Simulation summary

KYTe2 in P-3m1
functional: GGA-PBEsol
elastic constant C13: 16.34 GPa
elastic constant C33: 56.21 GPa
elastic constant C44: 17.12 GPa
Poisson's ratio (Hill average): 0.257
longitudinal speed of sound in a polycrystal: 3.412 km/s
transverse speed of sound in a polycrystal: 1.951 km/s